We ran r2SCAN, on the structure from r2SCAN+rVV10 on AgPbI<sub>3</sub> [R-3, No. 148] and found that its optical relative permittivity at the r²SCAN level is 5.53.
When barium germanate [P2<sub>1</sub>2<sub>1</sub>2<sub>1</sub>, No. 19] is calculated with HSE06 hybrid DFT, the calculated band gap E<sub>g</sub> is 5.5 eV.
We ran r2SCAN+rVV10 on CuMo3Se4 [P-1] and found that its density ρ is 7.20 g/cm3, its formation energy with respect to competing phases is 61 meV atom⁻¹, its energy of cohesion is 4.62 eV per atom and its density of states at the Fermi energy is 0.58 per eV per atom.
When BaCdBiSb [I4/mmm, No. 139] is calculated with r2SCAN meta-GGA, the calculated band gap E<sub>g</sub> is 0.0 eV.
When Ca<sub>2</sub>ZnN<sub>2</sub> [I4/mmm, No. 139] is calculated with a fit to the RPA's screening (on r2SCAN's bands), the range-separation parameter is 1.32 Å⁻¹.
We ran r2SCAN meta-GGA on CuCrCl4 [P4/mmm] and found that its magnetization M is 0.0 μB/atom.
When Cs<sub>3</sub>Rb<sub>4</sub>PdP<sub>2</sub> [Cmcm, No. 63] is calculated with r2SCAN meta-GGA, the magnetization M is 0.0 μB/atom.
When Cu<sub>3</sub>MgO<sub>4</sub> [P-1, No. 2] is calculated with r2SCAN meta-GGA, the average volume per atom is 10 A^3/atom.